Simulation summary

With r²SCAN, we obtain for GeSi2 (#164) (under biaxial strain of +3% in the (0001) plane) a computed minimum direct band gap of 0.800 eV. With WC, we obtain for BaTiP2S8 (#147) a computed minimum direct band gap of 0.905 eV.